Simulation summary

Calculations on Li<sub>2</sub>ZrTeO<sub>6</sub> [#146] with WC yield a calculated minimum vertical band gap of 3.142 eV.
Calculations on LiGaNCl [R3m] (on the lattice of LiInNCl) with HSE06@PBE yield a calculated minimum vertical band gap of 1.796 eV.
With optB88-vdW, we obtain for Pb<sub>3</sub>SeTe<sub>2</sub> [#164] a calculated minimum vertical band gap of 0.714 eV.
With GGA-PBE, we obtain for a two-dimensional crystal of PtZrTiS<sub>6</sub> (+3% biaxial strain in its plane) a calculated minimum vertical band gap of 1.307 eV.